Calculated properties

When a neutral Sn vacancy (site 2 of 2) in Cd3ZnSn2O8 in Pm (28-atom cell) is calculated with r2SCAN meta-GGA, the mean outward shift of the defect site's first shell of neighbours is 0.181 Å and the largest shift of a host atom is 0.422 Å.

When a neutral Rh-on-Ti antisite (next to 7 Rh and 1 Ti) in Ti4Rh3 in R-3 (28-atom cell) is calculated with r2SCAN meta-GGA, the mean outward shift of the defect site's first shell of neighbours is 0.140 Å and the largest shift of a host atom is 0.353 Å.

When a neutral strontium monovacancy in InAuPtSr in R3m (32-atom cell) is calculated with r2SCAN meta-GGA, the mean outward shift of the defect site's first shell of neighbours is -0.033 Å and the largest shift of a host atom is 0.257 Å.

When a neutral calcium monovacancy in Al2CaAs2 in R-3m (65-atom cell) is calculated with r2SCAN meta-GGA, the mean outward shift of the defect site's first shell of neighbours is 0.021 Å and the largest shift of a host atom is 0.080 Å.

We ran r2SCAN meta-GGA on neutral titanium on the niobium site (next to 4 Nb, 2 Ta and 2 Ti) in Nb3TaTi in P-1 (30-atom cell) and found that its mean outward shift of the defect site's first shell of neighbours is 0.022 Å and its largest shift of a host atom is 0.049 Å.

We ran r2SCAN meta-GGA on neutral calcium on the zinc site in Zn2CaP2 in P-3m1 (30-atom cell) and found that its mean outward shift of the defect site's first shell of neighbours is 0.181 Å and its largest shift of a host atom is 0.193 Å.

When neutral selenium on the sulfur site (site 3 of 4) in SnSSe in P3m1 (36-atom cell) is calculated with r2SCAN+D3(BJ) (remark: doubtful: the result may have an error that comes from the set-up or the analysis), the mean outward shift of the defect site's first shell of neighbours is 0.040 Å.

We ran r2SCAN meta-GGA on a neutral aluminum monovacancy in Al3CuMg3Ge2 in P31m (27-atom cell) and found that its mean outward shift of the defect site's first shell of neighbours is -0.038 Å and its largest shift of a host atom is 0.163 Å.